HfRh31 [Pm-3m] by DFT-r2SCAN => ρ<sub>calc</sub> 12.58 g/cm³, energy relative to competing phases 22 meV/atom, cohesive energy (E<sub>coh</sub>) 5.53 eV atom⁻¹, electronic DOS g(E<sub>F</sub>) 1.24 per eV per atom
monoclinic Ca<sub>7</sub>AlRu<sub>16</sub>O<sub>48</sub> [Cm, #8] by DFT-r2SCAN => ρ<sub>calc</sub> 5.06 g/cm³, energy relative to competing phases 45 meV/atom, cohesive energy (E<sub>coh</sub>) 5.17 eV atom⁻¹
orthorhombic Y<sub>2</sub>Ni<sub>2</sub>Ga [Immm, #71] by DFT-r2SCAN => ρ<sub>calc</sub> 6.60 g/cm³, energy relative to competing phases -10 meV/atom, cohesive energy (E<sub>coh</sub>) 4.63 eV atom⁻¹, electronic DOS g(E<sub>F</sub>) 0.57 per eV per atom
SrZn4Te5 [P3m1] by r2SCAN+rVV10 => ρ<sub>calc</sub> 5.19 g/cm³, energy relative to competing phases 162 meV/atom, cohesive energy (E<sub>coh</sub>) 2.79 eV atom⁻¹
layered hexagonal MgMoN<sub>2</sub> by DFT-PBEsol => ρ<sub>calc</sub> 6.44 g/cm³, energy relative to competing phases -253 meV/atom
rhombohedral Bi<sub>16</sub>AuSc<sub>15</sub>S<sub>48</sub> [R3, #146] by DFT-r2SCAN => ρ<sub>calc</sub> 4.98 g/cm³, energy relative to competing phases 59 meV/atom, cohesive energy (E<sub>coh</sub>) 4.21 eV atom⁻¹, electronic DOS g(E<sub>F</sub>) 0.00 per eV per atom
rhombohedral BaHf(BO<sub>3</sub>)<sub>2</sub> [R-3, #148] by DFT-r2SCAN => ρ<sub>calc</sub> 5.53 g/cm³, energy relative to competing phases -34 meV/atom, cohesive energy (E<sub>coh</sub>) 6.99 eV atom⁻¹
monoclinic VF<sub>4</sub> (vanadium tetrafluoride) [P2<sub>1</sub>/c, #14] by DFT-r2SCAN => ρ<sub>calc</sub> 3.30 g/cm³, cohesive energy (E<sub>coh</sub>) 4.74 eV atom⁻¹ [measured: density = 3.15 g/cm³ (293 K, pyknometry), cohesive energy = 4.63 eV per atom (heats of formation)]
rhombohedral Zr<sub>5</sub>In<sub>2</sub>C<sub>3</sub> [R-3m, #166] by DFT-r2SCAN => ρ<sub>calc</sub> 6.91 g/cm³, energy relative to competing phases 0 meV/atom, cohesive energy (E<sub>coh</sub>) 6.49 eV atom⁻¹, electronic DOS g(E<sub>F</sub>) 0.24 per eV per atom
orthorhombic Th<sub>2</sub>Co<sub>2</sub>In [Cmmm, #65] by r2SCAN+rVV10 => ρ<sub>calc</sub> 10.96 g/cm³, energy relative to competing phases -13 meV/atom, cohesive energy (E<sub>coh</sub>) 5.35 eV atom⁻¹, electronic DOS g(E<sub>F</sub>) 0.52 per eV per atom
MAX-phase Zr<sub>2</sub>GaC by DFT-r2SCAN => ρ<sub>calc</sub> 6.44 g/cm³, energy relative to competing phases 38 meV/atom, cohesive energy (E<sub>coh</sub>) 6.28 eV atom⁻¹, electronic DOS g(E<sub>F</sub>) 0.30 per eV per atom
triclinic AgGa<sub>3</sub>(NO<sub>2</sub>)<sub>4</sub>(NO<sub>3</sub>)<sub>16</sub> [P1, #1] by r2SCAN+rVV10 => ρ<sub>calc</sub> 2.55 g/cm³, energy relative to competing phases 12 meV/atom, cohesive energy (E<sub>coh</sub>) 3.74 eV atom⁻¹